Compound & Symmetry & Functional & ΔH$_{f}$ [eV per atom] \\
\hline
Ti7V8SiO28 & P1 & r2SCAN+U & -2.85 \\
CuAuAl$_{2}$O$_{4}$ & No. 187 & r2SCAN & -2.18 \\